DFT results

1. SiO2 on the polar faces of GaN, Ga atom (bonded to 2 N at 1.95 to 1.98 Å and 1 Si at 2.44 Å; 2.3 Å from the defect's centre; 0.3 Å into the GaN from the interface at the Ga face (0001) of GaN) at an N vacancy (charge +1; 1.3 Å into the GaN from the interface at the Ga face (0001) of GaN) in a stack: HSE06 ΔSCF (remark: atoms' shifts narrowly missed their lab check; one small model of the interface; atoms move off their sites) Ga 2p BE shift (reference: mean line position inside defect-free GaN) 0.86 eV
2. amorphous oxide with a metal composition of In:Ga:Zn = 1:4:1, Ga atom (with a share of the trapped electrons; neighbours O at 1.83, 1.86 and 1.96 Å; nearest metal In at 2.62 Å; 3.91 Å from the defect) at interstitial H (charge -1; as a hydroxyl; nearest metals Zn at 2.4 Å, Ga at 2.4 Å, Ga at 2.4 Å, Ga at 2.5 Å and Ga at 2.7 Å): HSE06 ΔSCF on r2SCAN geometries (remark: not checked against measurements; a learned potential made the glass; metals trap two of the electrons, and in HSE06 such forms are almost never as stable as charge +1; includes a lasting rearrangement of the glass; without the cell's charged background, about 0.2 eV higher per unit of positive charge) core-electron binding energy shift ΔCEBE of Ga 2p from the Ga mean in the defect-free film -0.73 eV
3. HfZrO4 (hafnium zirconate) (space group Pc), pair made of hafnium-site gallium and hafnium-site gallium, polar orthorhombic phase, Hf and Zr in alternate (001) planes, charge -2, atom: Ga with 6 O at 1.94 to 2.28 Å, part of the defect: PBEsol ΔSCF on r2SCAN geometries (remark: such values missed their lab check, which had only other elements) Ga 2p core-level binding energy shift relative to substitutional Ga on the Hf site in charge state -1 -0.17 eV
4. a-InGaZnO4 cooled at a rate of 270 × 10¹² K/s, Ga atom (with a share of the trapped electrons; neighbours O at 1.84, 1.93 and 1.98 Å; nearest metal Zn at 2.71 Å; 1.69 Å from the defect) at an O vacancy holding one H (charge -1; as H on metal; the missing O was bonded to 1 In, 1 Ga and 2 Zn; nearest metals Ga at 1.7 Å, Zn at 1.9 Å, In at 2.1 Å, Zn at 2.2 Å and Zn at 3.4 Å): HSE06 ΔSCF on r2SCAN geometries (remark: not checked against measurements; a learned potential made the glass; metals trap two of the electrons, and in HSE06 such forms are almost never as stable as charge +1; without the cell's charged background, about 0.2 eV higher per unit of positive charge) core-electron binding energy shift ΔCEBE of Ga 2p from the Ga mean in the defect-free film -0.57 eV